Calculated properties

formula  symmetry  theory  result
NiV2Se6  C2/m  r2SCAN+rVV10  volume 19.8 Å³/atom
La2NiAu  Pmn21  r²SCAN  reflectivity at 450 nm 55 %; reflectivity at 550 nm 56 %; reflectivity at 633 nm 61 %; reflectivity at 650 nm 61 %
Ba6Ag2Zn  Fmmm  r2SCAN+rVV10  single-crystal elastic constant C11 32.1 GPa; single-crystal elastic constant C12 8.8 GPa; single-crystal elastic constant C13 11.8 GPa; single-crystal elastic constant C22 27.7 GPa; single-crystal elastic constant C23 8.7 GPa; single-crystal elastic constant C33 31.8 GPa
Sr2ScPt4Si3  P-4m2  r²SCAN  Fermi-level density of states g(EF) in the presence of SOC 0.41 per eV per atom